| crystal | case | theory | remark | average formation energy per adsorbed species at 1.2 per square nanometre, referred to solid molybdenum and the gases CH4 and H2 [eV] | average formation energy per adsorbed species at 2.5 per square nanometre, referred to solid molybdenum and the gases CH4 and H2 [eV] |
|---|---|---|---|---|---|
| adlayer of MoCp on Mo/N-terminated β-Mo2N(001) | simulation cell of 1.62 nm² in the surface plane | r²SCAN+rVV10//rev-vdW-DF2 | not checked against measurements; lies above a mixture of thinner and denser layers in rev-vdW-DF2 | 5.60 | 5.47 |